| formula | space group | method | calculated lowest direct G₀W₀ quasiparticle gap including SOC [eV] | calculated E<sub>g</sub>,dir − E<sub>g</sub> (G0W0+SOC) [eV] |
|---|---|---|---|---|
| KSbO<sub>2</sub> | C2/c, #15 | G0W0@r2SCAN (with r2SCAN's spin-orbit coupling added) | 3.80 | 0.00 |
| Li2SnSiS4 | Cm | G0W0@r2SCAN (with r2SCAN's spin-orbit coupling added) | 3.18 | 0.05 |
| ordered Na<sub>0.5</sub>Li<sub>0.5</sub>VO<sub>3</sub> | R3, #146 | G0W0@r2SCAN | 4.24 | 0.27 |
| As<sub>2</sub>Te<sub>3</sub> (arsenic(III) telluride) | P2<sub>1</sub>/c, #14 | G0W0@r2SCAN (with r2SCAN's spin-orbit coupling added) | 1.62 | 0.14 |
| CsMgSb | P4/nmm, #129 | G0W0@r2SCAN (with r2SCAN's spin-orbit coupling added) | 1.72 | 0.09 |
| KCaI<sub>3</sub> (potassium calcium triiodide) | Pnma, #62 | G0W0@r2SCAN (with r2SCAN's spin-orbit coupling added) | 6.35 | 0.00 |
| KAgO | I4/mmm, #139 | G0W0@r2SCAN (with r2SCAN's spin-orbit coupling added) | 3.51 | 0.32 |
| CsCl<sub>3</sub> | R-3m, #166 | G0W0@r2SCAN (with r2SCAN's spin-orbit coupling added) | 5.45 | 0.12 |
| PbIn<sub>2</sub>S<sub>4</sub> | Pnma, #62 | G0W0@r2SCAN (with r2SCAN's spin-orbit coupling added) | 2.45 | 0.29 |
| vacancy-ordered double perovskite potassium hexachloropalladate | Fm-3m, #225 | G0W0@r2SCAN (with r2SCAN's spin-orbit coupling added) | 3.31 | 0.04 |
| Tl2SiSe3 | P-1 | G0W0@r2SCAN (with r2SCAN's spin-orbit coupling added) | 2.59 | 0.10 |
| InNbF<sub>6</sub> | R-3, #148 | G0W0@r2SCAN (with r2SCAN's spin-orbit coupling added) | 5.56 | 0.00 |
| LiScTe<sub>2</sub> | P-3m1, #164 | G0W0@r2SCAN (with r2SCAN's spin-orbit coupling added) | 2.12 | 0.78 |
| Bi<sub>4</sub>Ti<sub>3</sub>O<sub>12</sub> (BIT) | Cc, #9 | G0W0@r2SCAN (with r2SCAN's spin-orbit coupling added) | 3.78 | 0.09 |
| Zn2(AsO4)(OH) | Pnnm | G0W0@r2SCAN (with r2SCAN's spin-orbit coupling added) | 5.30 | 0.17 |
| Tl<sub>2</sub>SBr<sub>6</sub> | Fm-3m, #225 | G0W0@r2SCAN (with r2SCAN's spin-orbit coupling added) | 2.47 | 0.20 |
| HgAl<sub>2</sub>Te<sub>4</sub> | I-4, #82 | G0W0@r2SCAN (with r2SCAN's spin-orbit coupling added) | 2.05 | 0.00 |
| ZnSiTe3 | C2221 | G0W0@r2SCAN (with r2SCAN's spin-orbit coupling added) | 1.63 | 0.00 |
| Sr<sub>3</sub>OI<sub>3</sub>Br | P-1, #2 | G0W0@r2SCAN (with r2SCAN's spin-orbit coupling added) | 5.41 | 0.00 |
| LiTlMg<sub>2</sub>Te<sub>3</sub> | P3m1, #156 | G0W0@r2SCAN (with r2SCAN's spin-orbit coupling added) | 3.07 | 0.60 |
| Li<sub>2</sub>PtH<sub>4</sub> | I4/mmm, #139 | G0W0@r2SCAN (with r2SCAN's spin-orbit coupling added) | 3.91 | 0.34 |
| Y<sub>2</sub>(CO<sub>3</sub>)<sub>2</sub>(SO<sub>4</sub>) | C2/c, #15 | G0W0@r2SCAN (with r2SCAN's spin-orbit coupling added) | 8.48 | 0.04 |
| LaBi<sub>2</sub>O<sub>4</sub>Cl | P4/mmm, #123 | G0W0@r2SCAN (with r2SCAN's spin-orbit coupling added) | 2.70 | 0.31 |
| Ta<sub>2</sub>NbN<sub>3</sub>S<sub>3</sub> | Pmmn, #59 | G0W0@r2SCAN (with r2SCAN's spin-orbit coupling added) | 1.34 | 0.00 |